Simulation summary

## monoclinic HfO2, Ta at the Hf position paired with a N interstitial, most stable configuration of each charge state
DD-r²SCAN results
remark: the pair may not be bound; not checked against measurements
relaxation volume for q = +3, EF at the VBM: -0.5 Å³
relaxation volume at charge +3, Fermi level at the bottom of the conduction band: 3.3 Å³

## w-AlN, Mg at the Al position paired with Y at the Al position, most stable configuration of each charge state
HSEsol results
remark: not checked against measurements
relaxation volume of the defect with charge 0: 15.8 Å³
slope of the defect formation energy versus biaxial strain in the (001) plane (tensile positive) for charge state 0: -429 meV/%
lowest slope of formation energy vs. tensile strain among defect orientations, uniaxial stress along [100], charge 0: -155 meV/%
maximum ∂E_form/∂ε over orientations, uniaxial tension along [100] with lateral relaxation, charge state 0: -143 meV/%

## IrO2 (P4_2/mnm), P interstitial, ground-state interstitial configuration, 3 O nearest neighbours of P, Ir host atoms displaced from ideal positions
DFT-r2SCAN results
remark: rough, from a coarse k-mesh
defect relaxation volume: 17.0 Å³

## wurtzite ZnO (P63mc), Br on O's site, in its lowest form at each charge
DFT-HSE06 results
remark: not checked against measurements
relaxation volume for q = +1, EF at the VBM: 17.8 Å³
relaxation volume at charge +1, Fermi level at the bottom of the conduction band: 20.4 Å³
dΔE_f/dε for (001) in-plane biaxial strain (positive in tension), q = +1, εF = 0 at the VBM: -181 meV/%
dE_f/dε (uniaxial stress ∥ [100], tensile ε > 0, q = +1, EF = E_VBM): -51 meV/%

## monoclinic O2Zr (P2_1/c), Y at the Zr position paired with a F interstitial, most stable configuration of each charge state
DFT-HSE06 results
remark: not checked against measurements
relaxation volume for q = -2, EF at the VBM: 7.9 Å³
relaxation volume at charge -2, Fermi level at the bottom of the conduction band: 9.0 Å³
dΔE_f/dε for (001) in-plane biaxial strain (positive in tension), q = -2, εF = 0 at the VBM: -161 meV/%
dE_f/dε (uniaxial stress ∥ [100], tensile ε > 0, q = -2, EF = E_VBM): -62 meV/%

## BN (F-43m), C at the N position paired with C at the N position, most stable configuration of each charge state
DD-r²SCAN results
remark: not checked against measurements
relaxation volume of the defect with charge 0: 3.6 Å³
lowest (most negative or least positive) strain derivative of the formation energy among defect orientations, (001) biaxial tension, q = 0: -234 meV/%
largest (most positive or least negative) strain derivative of the formation energy among defect orientations, (001) biaxial tension, q = 0: 37 meV/%
lowest slope of formation energy vs. tensile strain among defect orientations, uniaxial stress along [110], charge 0: -118 meV/%
maximum ∂E_form/∂ε over orientations, uniaxial tension along [110] with lateral relaxation, charge state 0: 142 meV/%

## 4H-SiC (P63mc), F on C's site next to Ti on Si's site, in its lowest form at each charge
DFT-HSE06 results
remark: not checked against measurements
relaxation volume for q = +1, EF at the VBM: 7.2 Å³
relaxation volume at charge +1, Fermi level at the bottom of the conduction band: 7.6 Å³
dΔE_f/dε for (001) in-plane biaxial strain (positive in tension), q = +1, εF = 0 at the VBM: -202 meV/%
strain derivative of the defect formation energy for uniaxial stress along [100] (tensile strain positive), charge state +1, EF at the VBM, minimum over defect orientations: -94 meV/%
formation energy change per unit tensile strain under [100] uniaxial stress, highest value over orientations, q = +1, EF at the valence band maximum: -51 meV/%

## AlN2Ti (I4_1/amd), Br interstitial, Br replaces N and the displaced N goes off-lattice (lowest-energy site), neighbours 3 Al/3 Ti/8 N
DFT-r2SCAN results
remark: rough, from a coarse k-mesh
defect relaxation volume: 26.9 Å³

## hexagonal La2O3 (P-3m1), Ge at the La position paired with Si at the La position, most stable configuration of each charge state
DFT-r2SCAN results
remark: not checked against measurements
relaxation volume of the defect with charge 0: -7.8 Å³
slope of the defect formation energy versus biaxial strain in the (001) plane (tensile positive) for charge state 0: 368 meV/%
lowest slope of formation energy vs. tensile strain among defect orientations, uniaxial stress along [100], charge 0: 40 meV/%
maximum ∂E_form/∂ε over orientations, uniaxial tension along [100] with lateral relaxation, charge state 0: 86 meV/%

## cubic O3Y2 (Ia-3), Ge at the Y position paired with an Y vacancy defect, most stable configuration of each charge state
DD-r²SCAN results
remark: not checked against measurements
relaxation volume for q = -2, EF at the VBM: 4.3 Å³
relaxation volume at charge -2, Fermi level at the bottom of the conduction band: -5.1 Å³
minimum dE_f/dε over defect orientations for biaxial tensile strain in the (001) plane, q = -2, EF at the VBM: -123 meV/%
maximum dE_f/dε over defect orientations for biaxial tensile strain in the (001) plane, q = -2, EF at the VBM: 17 meV/%
strain derivative of the defect formation energy for uniaxial stress along [110] (tensile strain positive), charge state -2, EF at the VBM, minimum over defect orientations: -145 meV/%
formation energy change per unit tensile strain under [110] uniaxial stress, highest value over orientations, q = -2, EF at the valence band maximum: 103 meV/%

## Si-I, Ga on a lattice site paired with Te on a lattice site, most stable configuration of each charge state
DFT-r2SCAN results
relaxation volume of the defect with charge 0: 14.3 Å³
slope of the defect formation energy versus biaxial strain in the (001) plane (tensile positive) for charge state 0: -109 meV/%
lowest slope of formation energy vs. tensile strain among defect orientations, uniaxial stress along [110], charge 0: -66 meV/%
maximum ∂E_form/∂ε over orientations, uniaxial tension along [110] with lateral relaxation, charge state 0: -37 meV/%

## wurtzite GaN (P6_3mc), Sc at the Ga position paired with a Be interstitial, most stable configuration of each charge state
DFT-HSE06 results
remark: not checked against measurements
relaxation volume for q = +2, EF at the VBM: 12.4 Å³
relaxation volume at charge +2, Fermi level at the bottom of the conduction band: 24.6 Å³
dΔE_f/dε for (001) in-plane biaxial strain (positive in tension), q = +2, εF = 0 at the VBM: -266 meV/%
strain derivative of the defect formation energy for uniaxial stress along [100] (tensile strain positive), charge state +2, EF at the VBM, minimum over defect orientations: -100 meV/%
formation energy change per unit tensile strain under [100] uniaxial stress, highest value over orientations, q = +2, EF at the valence band maximum: -71 meV/%

## corundum (Al2O3), Ga at the Al position paired with La at the Al position, most stable configuration of each charge state
DFT-HSE06 results
remark: not checked against measurements
relaxation volume of the defect with charge 0: 20.9 Å³
slope of the defect formation energy versus biaxial strain in the (001) plane (tensile positive) for charge state 0: -693 meV/%
lowest slope of formation energy vs. tensile strain among defect orientations, uniaxial stress along [100], charge 0: -247 meV/%
maximum ∂E_form/∂ε over orientations, uniaxial tension along [100] with lateral relaxation, charge state 0: -241 meV/%

## zircon-type O4SiZr, Al at the Si position paired with a H interstitial, most stable configuration of each charge state
DFT-r2SCAN results
remark: not checked against measurements
relaxation volume of the defect with charge 0: 5.7 Å³
slope of the defect formation energy versus biaxial strain in the (001) plane (tensile positive) for charge state 0: -59 meV/%
lowest slope of formation energy vs. tensile strain among defect orientations, uniaxial stress along [100], charge 0: -59 meV/%
maximum ∂E_form/∂ε over orientations, uniaxial tension along [100] with lateral relaxation, charge state 0: 2 meV/%

## zinc-blende GaAs (F-43m), As on Ga's site next to Be on Ga's site, in its lowest form at each charge
DD-r²SCAN results
relaxation volume for q = +1, EF at the VBM: -7.6 Å³
relaxation volume at charge +1, Fermi level at the bottom of the conduction band: 10.6 Å³
minimum dE_f/dε over defect orientations for biaxial tensile strain in the (001) plane, q = +1, EF at the VBM: 39 meV/%
maximum dE_f/dε over defect orientations for biaxial tensile strain in the (001) plane, q = +1, EF at the VBM: 44 meV/%
strain derivative of the defect formation energy for uniaxial stress along [110] (tensile strain positive), charge state +1, EF at the VBM, minimum over defect orientations: 19 meV/%
formation energy change per unit tensile strain under [110] uniaxial stress, highest value over orientations, q = +1, EF at the valence band maximum: 22 meV/%

## diamond-cubic Ge (Fd-3m), Os on Ge's site, in its lowest form at each charge
DFT-HSE06 results
relaxation volume for q = -1, EF at the VBM: -1.7 Å³
relaxation volume at charge -1, Fermi level at the bottom of the conduction band: -9.8 Å³
minimum dE_f/dε over defect orientations for biaxial tensile strain in the (001) plane, q = -1, EF at the VBM: -20 meV/%
maximum dE_f/dε over defect orientations for biaxial tensile strain in the (001) plane, q = -1, EF at the VBM: 25 meV/%
strain derivative of the defect formation energy for uniaxial stress along [110] (tensile strain positive), charge state -1, EF at the VBM, minimum over defect orientations: -42 meV/%
formation energy change per unit tensile strain under [110] uniaxial stress, highest value over orientations, q = -1, EF at the valence band maximum: 22 meV/%

## monoclinic Ga2O3, Be at the Ga position paired with an O vacancy defect, most stable configuration of each charge state
DD-r²SCAN results
remark: not checked against measurements
relaxation volume for q = +1, EF at the VBM: -4.7 Å³
relaxation volume at charge +1, Fermi level at the bottom of the conduction band: 2.5 Å³
dΔE_f/dε for (001) in-plane biaxial strain (positive in tension), q = +1, εF = 0 at the VBM: 178 meV/%
dE_f/dε (uniaxial stress ∥ [100], tensile ε > 0, q = +1, EF = E_VBM): 79 meV/%

## α-quartz SiO2 (P3221), Hf on Si's site next to P on Si's site, in its lowest form at each charge
DFT-r2SCAN results
remark: not checked against measurements
relaxation volume for q = +1, EF at the VBM: 12.3 Å³
relaxation volume at charge +1, Fermi level at the bottom of the conduction band: 27.2 Å³
dΔE_f/dε for (001) in-plane biaxial strain (positive in tension), q = +1, εF = 0 at the VBM: -45 meV/%
strain derivative of the defect formation energy for uniaxial stress along [100] (tensile strain positive), charge state +1, EF at the VBM, minimum over defect orientations: -57 meV/%
formation energy change per unit tensile strain under [100] uniaxial stress, highest value over orientations, q = +1, EF at the valence band maximum: 49 meV/%

## HfO4Si (I4_1/amd), Ag interstitial, lowest-energy structure on the migration pathway
DFT-PBEsol results
remark: a rival form or path lies close; not checked against measurements
relaxation volume of the defect with charge 0: 13.0 Å³

## cubic AsB, Ru interstitial, lowest-energy structure on the migration pathway
DFT-PBEsol results
remark: not checked against measurements
relaxation volume of the defect with charge 0: 15.0 Å³

## HfO4Zr (Pc), Mg at the Hf position paired with Sc at the Hf position, ordered alloy, lowest-energy configuration for each charge state
DFT-r2SCAN results
remark: the pair may not be bound; not checked against measurements
relaxation volume for q = -3, EF at the VBM: 4.4 Å³
relaxation volume at charge -3, Fermi level at the bottom of the conduction band: -1.8 Å³
dΔE_f/dε for (001) in-plane biaxial strain (positive in tension), q = -3, εF = 0 at the VBM: -35 meV/%
dE_f/dε (uniaxial stress ∥ [100], tensile ε > 0, q = -3, EF = E_VBM): 48 meV/%

## argutite (GeO2), Al at the Ge position paired with Ga at the Ge position, most stable configuration of each charge state
DD-r²SCAN results
remark: the pair may not be bound; not checked against measurements
relaxation volume for q = -2, EF at the VBM: 3.9 Å³
relaxation volume at charge -2, Fermi level at the bottom of the conduction band: -12.8 Å³
dΔE_f/dε for (001) in-plane biaxial strain (positive in tension), q = -2, εF = 0 at the VBM: -93 meV/%
dE_f/dε (uniaxial stress ∥ [100], tensile ε > 0, q = -2, EF = E_VBM): -24 meV/%

## zinc-blende InP, Se at the P position paired with an In vacancy defect, most stable configuration of each charge state
DFT-HSE06 results
remark: the spin is unsure
relaxation volume of the defect with charge 0: -2.7 Å³
lowest (most negative or least positive) strain derivative of the formation energy among defect orientations, (001) biaxial tension, q = 0: -4 meV/%
largest (most positive or least negative) strain derivative of the formation energy among defect orientations, (001) biaxial tension, q = 0: 18 meV/%
lowest slope of formation energy vs. tensile strain among defect orientations, uniaxial stress along [110], charge 0: -16 meV/%
maximum ∂E_form/∂ε over orientations, uniaxial tension along [110] with lateral relaxation, charge state 0: 16 meV/%